{"formula": "α-cristobalite SiO2(101) slab bearing 4.9 single silanols (≡Si-OH) per square nanometer of surface", "case": "band of the antisymmetric Al-C stretch of CH3 bonded to two Al (mixed with the symmetric Al-C stretch of CH3 bonded to Al; one mode per cell) at the reacting site after the step O-SiMe3* + Al2Me6 → O-Al2Me5* + SiMe4 (earlier: SiMe3(NMe2) binds at O-H and loses NMe2 as HNMe2), simulation cell of 1.6 nm²", "xc": "PBEsol", "remark": "such values missed their lab check in r2SCAN+rVV10; the product may have lower forms", "harmonic wavenumber [cm-1]": 518}
{"formula": "amorphous HfO2 surface carrying 6.7 × 10¹⁴ OH/cm²", "case": "band of the O-H stretch of hydrogen-bonded OH bonded to two Hf (one mode per cell) at the reacting site before the step O-H* + O-HfCl3* → (O)2HfCl2* + HCl (earlier: HfCl4 binds at O-H and loses Cl as HCl), simulation cell of 1.2 nm²", "xc": "rev-vdW-DF2", "remark": "such values missed their lab check in r2SCAN+rVV10; one small patch, and a learned potential made the glass", "harmonic wavenumber [cm-1]": 2468}
{"formula": "hydroxylated α-Al2O3(0001) slab bearing 15.3 bridging OH per square nanometer of surface", "case": "band of the bend of OH bonded to two Al and Ti (the 2nd highest in wavenumber of 4 such; one mode per cell) at the reacting site after the step O-SiMe3* + TiCl4 → O-TiCl3* + SiMe3Cl (earlier: SiMe3(NMe2) binds at O-H and loses NMe2 as HNMe2), simulation cell of 1.4 nm²", "xc": "rev-vdW-DF2", "remark": "such values missed their lab check in r2SCAN+rVV10; the product may have lower forms", "harmonic wavenumber [cm-1]": 1084}
{"formula": "Mo(110) bearing 0.5 ML O at threefold hollow sites in a (2×1) arrangement", "case": "band of the rock of NH2 bonded to Mo and N (mixed with the twist of NH2 bonded to Mo and N; bend of NH bonded to two Mo and N; one mode per cell) at the reacting site after the step N2H4 → NHNH2* + H* (N2H4 dissociates at a bond to H), simulation cell of 1.1 nm²", "xc": "rev-vdW-DF2", "remark": "such values missed their lab check in r2SCAN+rVV10; the product may have lower forms", "harmonic wavenumber [cm-1]": 630}
{"formula": "amorphous InGaZnO4 surface carrying 6.9 × 10¹⁴ OH/cm²", "case": "band of the rock of CH3 bonded to Ga (mixed with the Ga-O stretch of OH bonded to Ga; the lower in wavenumber of 2 such; 2 modes per cell) at the reacting site before the step O-GaMe2* + H2O → O-GaMe(OH)* + CH4 (earlier: GaMe3 binds at O-H and loses Me as CH4), simulation cell of 1.2 nm²", "xc": "rev-vdW-DF2", "remark": "such values missed their lab check in r2SCAN+rVV10; one small patch, and a learned potential made the glass", "harmonic wavenumber (intensity-weighted mean) [cm-1]": 677}
{"formula": "β-Si3N4(0001) with 6.0 NH2/nm² and 6.0 NH/nm²", "case": "band of the N-H stretch of hydrogen-bonded NH2 bonded to Hf and Si (the higher in wavenumber of 2 such; one mode per cell) at the reacting site after the step N-HfCl3* + NH3 → N-HfCl2(NH2)* + HCl (earlier: HfCl4 binds at N-H and loses Cl as HCl), simulation cell of 1.5 nm²", "xc": "rev-vdW-DF2", "remark": "such values missed their lab check in r2SCAN+rVV10; the product may have lower forms", "harmonic wavenumber [cm-1]": 3247}
{"formula": "Ru(0001), with a quarter layer of O in hcp hollows (2×2)", "case": "band of the antisymmetric Ru-O stretch of O bonded to Hf and three Ru (2 modes per cell) at the reacting site after the step Hf(NMe2)4 → Hf(NMe2)3* + NMe2*, 1.0 nm² cell", "xc": "PBEsol", "remark": "such values missed their lab check in r2SCAN+rVV10; the product may have lower forms", "harmonic wavenumber (intensity-weighted mean) [cm-1]": 365}
{"formula": "w-AlN", "case": "B_Al–Mg_Al pair, charge +1, Cs symmetry, local vibrational mode: the highest of 2, mainly a stretch of N-B", "xc": "RPBE at r2SCAN's lattice", "harmonic wavenumber [cm-1]": 1050}
{"formula": "ZB GaAs", "case": "As_Ga–Be_Ga pair, charge 0, Cs symmetry, local vibrational mode: the highest of 3", "xc": "r2SCAN", "harmonic wavenumber [cm-1]": 482, "harmonic wavenumber (64-site cell, one k-point) [cm-1]": 473}
{"formula": "H-terminated Si(100)-(2×1) (one H per dimer atom)", "case": "band of the rock of CH3 bonded to C (mixed with the C-C stretch of CH3 bonded to C; rock of CH2 bonded to C and N; the higher in wavenumber of 2 such; 7 modes per cell) at the reacting site after the step Si-H* + Hf(NEt2)4 → Si-Hf(NEt2)3* + HNEt2, simulation cell of 1.2 nm²", "xc": "PBEsol", "remark": "the product may have lower forms", "harmonic wavenumber (intensity-weighted mean) [cm-1]": 1063}